Simulation summary

We ran DFT (r2SCAN) on aluminum on tantalum's site in a stack of monoclinic HfO2(001) sandwiched between TaC(001) electrodes (topmost electrode plane facing the oxide at interface 1, 5 C + 1 O ligands, N_s = 7.5×10¹³ cm⁻²) (remark: one site in one model; includes another atom's leaving its site) and found that its nearest-neighbor distance of the Al atom, to C is 2.02 angstrom and its net atomic charge of Al from Bader analysis is 2.37 e.